Compound; Space group; System; Theory; Remark; Result
ScMnRh2; P4/mmm; Ag substituting for Rh, 1 in 16; GGA-PBEsol; -; substitution energy 1.25 eV
YRh2Ga2; P4/nmm; (100) surface, 6.3 Å film; BEEF-vdW; doubtful: it includes the strain energy of another functional's geometry; surface energy 1.33 J m⁻²
C2 Cd1 Co1 O6; R-3; neutral C-on-Cd antisite, 40-atom cell; r2SCAN+rVV10; -; "net spin magnetic moment per cell 12 μB; largest on-site spin moment 2.644 μB"
La1 Mo1 O4; C2/c; substitutional S on the O site (4-fold site), 1 in 16; PBEsol+DMFT; -; "largest paramagnetic-state d-shell local moment at long times 0.868 μB; largest equal-time local magnetic moment of any d shell 1.672 μB"
Mo7Ag; C2/m; Li substituting for Ag, 1 in 4; HSE06 hybrid DFT; -; substitution energy -0.59 eV
La2GaAl7; P4mm; -; optB86b-vdW; -; D(E) averaged from about 0.4 eV below to about 0.4 eV above EF 0.478 states/eV per atom
Mo3 Nb1 S8; Cm; two-dimensional crystal, 1 layer; r2SCAN+D3(BJ); -; cleaving energy 0.49 J m⁻²
D019 Ti3Sn; P63/mmc; (10-11) surface, 10.3 Å film; HSE06 hybrid DFT; -; theoretical band gap Eg 0.00 eV
Co2 Fe3 Mn1(1 0 0); Cmmm; 7.9 Å film; HSEsol; -; magnetic moment per atom 2.82 μ_B/atom
ordered WS0.5Se1.5; P3m1; substitutional Mo on the W site (site 4 of 4), 1 in 12; r2SCAN+rVV10; -; substitution energy -0.44 eV
Cu2 Ge1 Hg1 S1 Se3; Cm; -; HISS+SOC; -; "theoretical largest Eg near the Fermi energy 0.958 eV; theoretical occupied-unoccupied gap 0.958 eV"
Cl1 Cs1 F2(1 0 0); C2/m; 12.5 Å film; TASK; -; E_vac − E_CBM 2.55 eV